DFT results

With HSE06 ΔSCF on r2SCAN geometries, we obtain for the (Sn_{Ga}–Li_{Ga}) defect complex in gallium nitride (charge -1, atom: Li with 4 N at 2.00 to 2.05 Å, part of the defect) (remark: such values missed their lab check, which had only other elements) a core-level Li 1s binding-energy shift (relative to Li on Ga's site at charge -2) of 0.43 eV.

With r2SCAN+rVV10, we obtain for trisilylamine adsorbate on a bare AlN(10-10) surface (intact molecule, surface coverage 1.08 nm^-2) (remark: not checked against measurements; at best metastable, as a reacted form is lower in r2SCAN+rVV10) an adsorption energy (negative if bound) of -1.28 eV.

Calculations on an O atom (bonded to 3 In and 1 Zn; to 3 In without the defect; 2.76 Å from the defect) at interstitial H (charge -1; as a hydroxyl; nearest metals Zn at 2.4 Å, In at 2.5 Å, Zn at 2.8 Å, Zn at 2.8 Å and Zn at 2.9 Å) in indium zinc oxide (amorphous, 2 In per 1 Zn) with r2SCAN (remark: not checked against measurements; a learned potential made the glass; it may ionize in a larger cell; metals trap two of the electrons, and in HSE06 such forms are almost never as stable as charge +1; includes a lasting rearrangement of the glass; without the cell's charged background, about 0.2 eV higher per unit of positive charge; with the core hole its sign may differ) yield an initial-state O 1s binding-energy shift (relative to its element's mean in the defect-free film) of 0.34 eV and an initial-state O 1s binding-energy shift (relative to the same atom without the defect) of 0.48 eV.

Calculations on the (V_{O}–Cl_{O}) defect complex in tetragonal germanium dioxide (at the energy minimum of the migration path) with PBEsol (remark: not checked against measurements) yield a relaxation volume (charge +1, Fermi level at the valence band top) of 6.3 Å³ and a relaxation volume (charge +1, Fermi level at the conduction band bottom) of 14.5 Å³.